DFT results

GGA-PBEsol run on Cs2SeN2 [R-3m] finished: formation energy = -0.67 eV per atom
MS2 run on NbTiGe [I4/mmm] finished: formation energy = -0.58 eV per atom
MS-B86bl run on HfTi2N2 [Immm] finished: formation energy = -1.45 eV per atom
RPA@r²SCAN run on Ge3Te [P4/mmm] finished: formation energy = 0.32 eV per atom
LAK run on RhIrBaO6 [P312] (remark: doubtful: it includes the strain energy of another functional's geometry) finished: formation energy = -1.49 eV per atom
SCAN run on PdMoNb [P4/nmm] (remark: doubtful: it includes the strain energy of another functional's geometry) finished: formation energy = -0.22 eV per atom
HSE run on VWNb2C4 [P3m1] (remark: doubtful: it includes the strain energy of another functional's geometry) finished: formation energy = -0.16 eV per atom
DFT-LDA run on Rh2Fe3 [I4/mmm] (remark: doubtful: it includes the strain energy of another functional's geometry) finished: formation energy = 0.16 eV per atom
r²SCAN+D3(BJ) run on NaHS (sodium hydrosulfide) [P21/m] finished: formation energy = -0.88 eV per atom [measured: NaHS (II, R-3m): formation enthalpy -56.5 kcal/mol]
HSE run on TiNb2VN4 [Pmm2] finished: formation energy = -1.33 eV per atom
r²SCAN run on Zr2HfK3Te6 [Cm] finished: formation energy = -1.12 eV per atom
MS2 run on ScLuAs2O8 [I-4] (remark: doubtful: it includes the strain energy of another functional's geometry) finished: formation energy = -2.32 eV per atom
rev-vdW-DF2 run on H2InBr5 [P1] (remark: doubtful: it includes the strain energy of another functional's geometry) finished: formation energy = -0.66 eV per atom
GGA-PBEsol run on AlPt2Nb [P4/mmm] finished: formation energy = -0.83 eV per atom
HSE run on BiLa6S12 [R-3] finished: formation energy = -1.85 eV per atom
rVV10 run on La2CCl2 [P-3m1] finished: formation energy = -1.55 eV per atom
GGA-PBEsol run on AuGe2SiP4 [Fmm2] (remark: doubtful: the cell's symmetry or starting geometry may have kept it from a lower structure) finished: formation energy = -0.04 eV per atom
HSE run on FeNb5 [P4/mmm] finished: formation energy = 0.05 eV per atom
r²SCAN+D3(BJ)-ATM run on IrRbK2H6 [Fm-3m] finished: formation energy = -0.47 eV per atom
AM05 run on Ga3Fe2Ti3 [P-62m] (remark: doubtful: it includes the strain energy of another functional's geometry) finished: formation energy = -0.46 eV per atom
r²SCAN run on AlGaIn3N5 [Cm] finished: formation energy = -0.46 eV per atom
HSE run on CoMnZrGe [F-43m] finished: formation energy = 0.07 eV per atom
DFT-LDA run on SnAl2MgO6 [P-3m1] (remark: doubtful: it includes the strain energy of another functional's geometry) finished: formation energy = -2.72 eV per atom
r²SCAN run on Ga6InP7 [Imm2] finished: formation energy = -0.49 eV per atom